Computed values

[PBEsol+DMFT] C1 F2 Ti2 [P-3m1]: highest long-lived on-site d-electron moment in the paramagnetic (PM) phase = 0.103 μB, maximum short-time (τ = 0) d-shell moment = 1.474 μB, effective mass enhancement = 1.200
[PBEsol+DMFT] Mn2Ge [I4/mmm]: highest long-lived on-site d-electron moment in the paramagnetic (PM) phase = 2.035 μB, maximum short-time (τ = 0) d-shell moment = 2.712 μB
[PBEsol+DMFT] Co1 Fe2 (10-10) surface [P-3m1], film thickness 10.3 Å: highest long-lived on-site d-electron moment in the paramagnetic (PM) phase = 2.626 μB, maximum short-time (τ = 0) d-shell moment = 2.816 μB
[PBEsol+DMFT] Co2 In4 Sc3 [P-6], point defect Rh_Co (6-fold site), 1 out of 6: highest long-lived on-site d-electron moment in the paramagnetic (PM) phase = 0.575 μB, maximum short-time (τ = 0) d-shell moment = 1.462 μB
[PBEsol+DMFT] Mn1 Rh1 [Pm-3m], point defect Au_Rh, 1 out of 16: highest long-lived on-site d-electron moment in the paramagnetic (PM) phase = 3.779 μB, maximum short-time (τ = 0) d-shell moment = 3.910 μB
[PBEsol+DMFT] monoclinic strontium orthosilicate, point defect Rh_Sr (17-fold site), 1 out of 8: highest long-lived on-site d-electron moment in the paramagnetic (PM) phase = 2.711 μB, maximum short-time (τ = 0) d-shell moment = 2.760 μB
[PBEsol+DMFT] Ir3RuO8 [R-3]: highest long-lived on-site d-electron moment in the paramagnetic (PM) phase = 0.421 μB, maximum short-time (τ = 0) d-shell moment = 1.523 μB, effective mass enhancement = 1.127
[PBEsol+DMFT] Ag1 Ba1 Cr1 Te3 [P21/m]: highest long-lived on-site d-electron moment in the paramagnetic (PM) phase = 3.496 μB, maximum short-time (τ = 0) d-shell moment = 3.680 μB
[PBEsol+DMFT] Mn2Au3 [Fmmm]: highest long-lived on-site d-electron moment in the paramagnetic (PM) phase = 3.814 μB, maximum short-time (τ = 0) d-shell moment = 3.910 μB
[PBEsol+DMFT] PrFe2Si2 [I4/mmm]: highest long-lived on-site d-electron moment in the paramagnetic (PM) phase = 0.300 μB, maximum short-time (τ = 0) d-shell moment = 1.713 μB, effective mass enhancement = 1.358
[PBEsol+DMFT] Co3 Cu3 Ni2 [P2/m]: highest long-lived on-site d-electron moment in the paramagnetic (PM) phase = 1.230 μB, maximum short-time (τ = 0) d-shell moment = 1.706 μB, effective mass enhancement = 3.069
[PBEsol+DMFT] Cr1 Zn8 [I4/mmm]: highest long-lived on-site d-electron moment in the paramagnetic (PM) phase = 3.284 μB, maximum short-time (τ = 0) d-shell moment = 3.519 μB
[PBEsol+DMFT] Sr3NbTi2O9 [P-3m1]: highest long-lived on-site d-electron moment in the paramagnetic (PM) phase = 0.139 μB, maximum short-time (τ = 0) d-shell moment = 1.423 μB
[PBEsol+DMFT] RhCo4Al5 [P4/mmm], Ir substituting for Rh, 1 in 4: highest long-lived on-site d-electron moment in the paramagnetic (PM) phase = 0.193 μB, maximum short-time (τ = 0) d-shell moment = 1.334 μB
[PBEsol+DMFT] MnAl [Pm-3m], Pt substituting for Mn, 12.5% Pt: highest long-lived on-site d-electron moment in the paramagnetic (PM) phase = 2.653 μB, maximum short-time (τ = 0) d-shell moment = 3.008 μB
[PBEsol+DMFT] Mg2 Mn1 Ni3 [P63/mmc]: highest long-lived on-site d-electron moment in the paramagnetic (PM) phase = 3.133 μB, maximum short-time (τ = 0) d-shell moment = 3.352 μB
[PBEsol+DMFT] N1 Nb3 Si1 (110) surface [Cmcm], film thickness 6.3 Å: highest long-lived on-site d-electron moment in the paramagnetic (PM) phase = 0.143 μB, maximum short-time (τ = 0) d-shell moment = 1.719 μB, effective mass enhancement = 1.102
[PBEsol+DMFT] Fe1 Ni2 S4 [I41/amd], neutral point defect Fe_S, cell size N_atoms = 28: highest long-lived on-site d-electron moment in the paramagnetic (PM) phase = 3.025 μB, maximum short-time (τ = 0) d-shell moment = 3.108 μB
[PBEsol+DMFT] Ge2 Mn6 P1 (10-10) surface [P-62m], film thickness 5.5 Å: highest long-lived on-site d-electron moment in the paramagnetic (PM) phase = 3.522 μB, maximum short-time (τ = 0) d-shell moment = 3.665 μB
[PBEsol+DMFT] Ag1 Cl6 Cr1 Tl2 [C2/m]: highest long-lived on-site d-electron moment in the paramagnetic (PM) phase = 3.102 μB, maximum short-time (τ = 0) d-shell moment = 3.262 μB
[PBEsol+DMFT] kusachiite (copper bismuthate), point defect Se_O, 1 out of 16 (remark: not the ground state): highest long-lived on-site d-electron moment in the paramagnetic (PM) phase = 0.794 μB, maximum short-time (τ = 0) d-shell moment = 0.939 μB
[PBEsol+DMFT] Ba1 O6 Rh1 Te1, (11-20)-oriented slab, thickness: approx. 8 Å, indexing: ordered cell, substitution: Se for outermost O: highest long-lived on-site d-electron moment in the paramagnetic (PM) phase = 0.399 μB, maximum short-time (τ = 0) d-shell moment = 1.313 μB
[PBEsol+DMFT] Mo1 Pt2 Si3 [Pmc21], point defect In_Si (next to 1 Mo, 5 Pt and 2 Si), 1 out of 12: highest long-lived on-site d-electron moment in the paramagnetic (PM) phase = 0.064 μB, maximum short-time (τ = 0) d-shell moment = 1.689 μB
[PBEsol+DMFT] Ba1 O6 Ti4 [P4/mmm]: highest long-lived on-site d-electron moment in the paramagnetic (PM) phase = 0.251 μB, maximum short-time (τ = 0) d-shell moment = 1.464 μB